DFT results

* Fe₆Ga₂C (space group P4/mmm, No. 123): PBEsol (remark: without LO-TO splitting) highest zone-center phonon 670 cm⁻¹